Computed values

SevenNet-l3i5 (machine-learned potential) gives VRu (Cmmm) (remark: doubtful; without LO-TO splitting) a top zone-centre optical mode of 222 cm⁻¹.